Calculated properties

1. monoclinic SiSeS in C2/m, substitutional F impurity at the S site (F_S), in the growth that favours it most: r2SCAN+rVV10 with HSE06 band edges ΔH_f (E_F = E_VBM + E_g/2) 1.73 eV
2. rock-salt LaP in Fm-3m, Si on P's site, in the growth that favours it most: r2SCAN+rVV10 with HSE06 band edges (remark: further charges may be stable) ΔH_f (E_F = E_VBM + E_g/2) 1.06 eV